Computed values

According to PBE+D3(BJ), TeCrO6 (Pm, no. 6) has an average volume per atom of 14.5 Å3/atom. At the vdW-DF level, a nanosheet of TiSSe (P3m1, no. 156) (1 layer) (remark: doubtful) shows an electron work function of 5.52 eV. At the PBE level, Hf4AgZnAl6 (C2/m, no. 12) (remark: doubtful: it includes the strain energy of another functional's geometry) shows a formation energy from the elements of -0.39 eV/atom. According to r2SCAN, In2Ga3As4Sb (Cm, no. 8) has an average distance d_avg from Ga to the 4 nearest atoms of 2.518 angstrom. According to PBEsol, the (100) surface of RhGe (Pnma) (8.6 Å film) has a calculated energy gap of 0.00 eV. As measured, bulk RhGe (B31 (MnP type), Pnma) has a band gap of 0 eV (a metal, no gap). At the PBEsol level, a cadmium atom occupying a gallium lattice site (Cd(Ga)) (4-fold site) in SrGa4 (I4/mmm, no. 139) (12.5% Cd) (remark: doubtful) shows an average distance from the dopant site to its 4 nearest neighbors of 2.692 angstrom and a relative change in volume per atom of 2.344 %. At the r2SCAN level, a sheet of ZrNCl (R-3m) (1 layer) shows a conduction-band effective mass of 0.54 m_0. According to PBE, a (110)-oriented slab of Co (about 8 Å thick) has an a-axis lattice constant of 2.485 angstrom, a b-axis lattice constant of 3.514 angstrom, a mean nearest-neighbor separation of 2.379 angstrom and a thickness between the outermost atoms of 5.968 angstrom. According to PBE, TiIrSi2 (010) (Pmc2_1, no. 26) (9.3 Å film) has an electronic DOS in a window of about ±0.2 eV centered on the Fermi energy of 0.694 states/eV per atom. According to PBE, a neutral ruthenium vacancy defect (Vac(Ru)) in B2 TiRu (32-atom cell) has an electronic DOS in a window of about ±0.4 eV centered on the Fermi energy of 0.388 states/eV per atom. According to LDA, a titanium atom occupying a hafnium lattice site (Ti(Hf)) (site 1 of 2) in Hf2MoSiC4 (P3m1, no. 156) (1 in 8) has an electronic DOS in a window of about ±0.4 eV centered on the Fermi energy of 0.475 states/eV per atom. At the optB86b-vdW level, TiSiO4 (100) (Pmn2_1, no. 31) (8.5 Å film) shows an ionization potential of 6.44 eV. According to rev-vdW-DF2, a neutral antimony vacancy defect (Vac(Sb)) (site 2 of 2) in GeSb2Se2Te2 (R3m, no. 160) (28-atom cell) has a mean radial displacement of the defect's first coordination shell (positive outward) of -0.029 angstrom and a largest host-atom relaxation distance of 0.497 angstrom. At the PBE level, MgSiN2 (11-20) (R3m, no. 160) (9.3 Å film) shows a surface energy per unit area of 0.87 J/m². According to PBE, Cu2CdSn (P-6m2, no. 187) has a formation energy from the elements of 0.07 eV/atom. At the PBEsol level, rock-salt MgSe (Fm-3m) shows an average volume per atom of 20.2 Å3/atom.